Simulation summary

Calculations on the reaction Ru(acac)* + O* → Ru(CH3C(O)CHC(CH2)O)* + OH* on Ru(0001) (acac: acetylacetonate) with rev-vdW-DF2 (remark: this method puts whole depositions too far uphill) yield a surface reaction energy ΔE, each adsorbate in its own cell of 0.01 eV.